DFT results

crystal & space group & method & result \\
\hline
CsBaPdS7 & Cm & HSE06 & calculated electronic band gap 1.94 eV \\
layered perovskite Ag₂La₂Ti₃O₁₀ & - & PBE & net magnetization 0.00 Bohr magnetons per atom \\
Ba₂SnCl₆ & P31m & HSE06 & calculated electronic band gap 4.43 eV \\
AlCrO₃ & R3c & r2SCAN+U & largest local moment 2.47 μB; J_s 0.77 T; lowest energy among non-FM spin configurations, referenced to FM 8 meV per magnetic atom \\